At the DFT (r2SCAN) level, PuMn2Na3Se6 (C2/m, no. 12) shows a selenium 4p band centre (filled states only, Fermi level at zero) of -2.53 eV.

At the DFT (r2SCAN) level, InNb6Te8 (P-6) shows a tellurium 5s band centre (filled states only, Fermi level at zero) of -11.90 eV, a Te 5p orbital occupancy per atom of 4.2 and a tellurium 5p band centre (filled states only, Fermi level at zero) of -3.63 eV.

According to DFT (r2SCAN), Cu3GeS4 (Pmn21) has a sulfur 3p band centre (filled states only, Fermi level at zero) of -3.94 eV.

According to r²SCAN+rVV10, InMo3Te3 (P63/m) has a tellurium 5s band centre (filled states only, Fermi level at zero) of -12.01 eV, a Te 5p orbital occupancy per atom of 4.3 and a tellurium 5p band centre (filled states only, Fermi level at zero) of -3.55 eV.

According to r²SCAN+rVV10, Pa6P2Te3S (C2/m, no. 12) has a tellurium 5s band centre (filled states only, Fermi level at zero) of -12.42 eV, a Te 5p orbital occupancy per atom of 4.0, a tellurium 5p band centre (filled states only, Fermi level at zero) of -4.14 eV, a S 3p orbital occupancy per atom of 3.9 and a sulfur 3p band centre (filled states only, Fermi level at zero) of -5.52 eV.

According to DFT (r2SCAN), PdYbP (I41md, no. 109) has a phosphorus 3p band centre (filled states only, Fermi level at zero) of -3.56 eV.

At the r²SCAN+rVV10 level, InCr2V2Te8 (Imm2) shows a vanadium 3d band centre (filled states only, Fermi level at zero) of -1.51 eV, a Te 5s orbital occupancy per atom of 1.8, a tellurium 5s band centre (filled states only, Fermi level at zero) of -11.10 eV, a Te 5p orbital occupancy per atom of 4.4 and a tellurium 5p band centre (filled states only, Fermi level at zero) of -2.70 eV.

According to DFT (r2SCAN), Mn2La2C3 (C2/m, no. 12) has a carbon 2p band centre (filled states only, Fermi level at zero) of -3.41 eV.

According to DFT (r2SCAN), PuHSe (P-6m2) has a selenium 4p band centre (filled states only, Fermi level at zero) of -3.04 eV.

According to r²SCAN+rVV10, UK2Te2Se (C2/m, no. 12) has a tellurium 5s band centre (filled states only, Fermi level at zero) of -10.39 eV, a Te 5p orbital occupancy per atom of 4.7, a tellurium 5p band centre (filled states only, Fermi level at zero) of -1.93 eV, a Se 4p orbital occupancy per atom of 4.7 and a selenium 4p band centre (filled states only, Fermi level at zero) of -2.55 eV.

According to r²SCAN+rVV10, Bi2Y4SbAs (P2/m, no. 10) has an antimony 5s band centre (filled states only, Fermi level at zero) of -9.36 eV, a Sb 5p orbital occupancy per atom of 3.9, an antimony 5p band centre (filled states only, Fermi level at zero) of -2.48 eV, an As 4s orbital occupancy per atom of 1.6, an arsenic 4s band centre (filled states only, Fermi level at zero) of -10.65 eV and an As 4p orbital occupancy per atom of 4.0.

According to r²SCAN+rVV10, La6Ge2SeS3 (C2/m, no. 12) has a germanium 4p band centre (filled states only, Fermi level at zero) of -1.29 eV, a Se 4p orbital occupancy per atom of 4.5, a selenium 4p band centre (filled states only, Fermi level at zero) of -4.08 eV, a S 3p orbital occupancy per atom of 4.6 and a sulfur 3p band centre (filled states only, Fermi level at zero) of -4.28 eV.